DFT results

| formula | case | method | remark | result |
|---|---|---|---|---|
| a shorted capacitor of wurtzite Al0.67Sc0.33N (0001) on Pt(111) and under Nb-ended NbN(111) | 8 cation planes thick, ordered alloy with zigzag chains of the rarer cation, fcc Pt and rock-salt NbN strained to fit the film, abrupt single-domain model, at the bottom electrode | PBEsol with a finer k-mesh on r2SCAN+rVV10 geometries | the same calculation in r2SCAN+rVV10 missed its lab check; the top electrode is strained by up to 5.0%; a band edge is near the Fermi level in r2SCAN+rVV10, so carriers may spill into the film; includes any change in the interface's bonding | change in the electron barrier on polarization switching (pointing away from the electrode minus toward it) -0.61 eV |
| SiHCl3 adsorbed on Rh(100) | - | rev-vdW-DF2 | this method missed its lab check on binding energies; some starts fell apart, so it may be short-lived | harmonic free energy of adsorption at 10 Pa (200 °C) 0.57 eV; harmonic free energy of adsorption at 10 Pa (300 °C) 0.81 eV; harmonic free energy of adsorption at 10 Pa (400 °C) 1.04 eV |
| CH3C(O)2CHCO on the (100) surface of iridium | - | rev-vdW-DF2 | - | net Bader charge on the adsorbate -1.40 e; work function change on adsorption (one adsorbate per 1.19 nm²) -0.56 eV; highest harmonic wavenumber of the adsorbate 3045 cm-1 |
| clean monoclinic HfO2(001) surface | intact adsorbed H2O, adsorption density 0.95 nm⁻² | r2SCAN on r2SCAN+rVV10 geometries | the surface is metastable, as it has a lower form; at best metastable, as a reacted form is lower | shift of the vacuum level by the adsorbate (relative to the adsorbate-free surface) -0.51 eV |